Calculated properties

amorphous HfO2 with 6.7 OH per nm², H2O adsorbed on a full inhibitor layer of butyltrihydroxysilane (bound by Si(nBu)(OH)3 + OH* → SiC4H11O3* + H2O; 4.2 per nm²), 1.19 nm² cell, gas at 10 Pa; transition-state theory on r2SCAN+rVV10 (remark: this method missed its lab check on layers' densities and losses; one patch of a glass that a learned potential made; the reference surface relaxed to a lower form); log10 of the fractional coverage of physisorbed or chemisorbed intact molecules in equilibrium with the gas at 250 °C, not counting reactions -4.2